Formula & Space group & Case & Method & Remark & Result \\
\hline
monoclinic HfO2 & - & pair made of a H interstitial and a substitutional Sn impurity at the Hf site, charge -1, C1 symmetry, atom: the defect's H, with 3 Hf and 4 O as neighbours & r2SCAN & - & maximum eigenvalue of the atom's 3×3 on-site Hessian block (all other atoms frozen) 7.62 eV/Å²; intermediate principal value of the onsite force-constant tensor Φii (all other atoms clamped) 6.73 eV/Å²; self-force constant along the softest principal axis with the rest of the lattice frozen 2.89 eV/Å²; harmonic zero-point energy difference (H minus D) 65 meV \\
alpha-quartz SiO2 & P3221, No. 154 & pair made of interstitial O and a substitutional As impurity at the Si site, charge 0, C1 symmetry, atom: the defect's O, with 1 As and 3 O as neighbours & r2SCAN & - & maximum eigenvalue of the atom's 3×3 on-site Hessian block (all other atoms frozen) 29.2 eV/Å²; intermediate principal value of the onsite force-constant tensor Φii (all other atoms clamped) 5.05 eV/Å²; self-force constant along the softest principal axis with the rest of the lattice frozen 1.89 eV/Å² \\
4H-SiC & P63mc, No. 186 & pair made of a H interstitial and a substitutional P impurity at the C site, 4H polytype, charge 0, Cs symmetry, atom: the defect's H, with 3 Si as neighbours & r2SCAN & - & maximum eigenvalue of the atom's 3×3 on-site Hessian block (all other atoms frozen) 14.7 eV/Å²; intermediate principal value of the onsite force-constant tensor Φii (all other atoms clamped) 7.52 eV/Å²; self-force constant along the softest principal axis with the rest of the lattice frozen 6.39 eV/Å²; harmonic zero-point energy difference (H minus D) 85 meV \\
c-Si & - & pair made of a substitutional Ga dopant and a substitutional B dopant, charge 0, C3v symmetry, atom: the defect's B, with 3 Si and 1 Ga as neighbours & r2SCAN & the structure may be metastable in r2SCAN; the ground state's spin is unsure; the structure changed as it relaxed; a nearby empty level may soften the modes too much & maximum eigenvalue of the atom's 3×3 on-site Hessian block (all other atoms frozen) 14.6 eV/Å²; intermediate principal value of the onsite force-constant tensor Φii (all other atoms clamped) 13.3 eV/Å²; self-force constant along the softest principal axis with the rest of the lattice frozen 5.62 eV/Å² \\